Computed values

InGa3N4 (space group Pm-3m) | r2SCAN+D4 (remark: doubtful: it includes the strain energy of another functional's geometry) | GaN–InN mixing energy (Fm-3m endmembers as reference): 118.7 meV/atom
Mn3Ir (space group P6_3/mmc), neutral manganese antisite on the iridium site (Mn_Ir), 24-atom simulation cell | DFT-PBE | average nearest-neighbor outward relaxation at the defect site: -0.041 Å | maximum host-atom displacement: 0.051 Å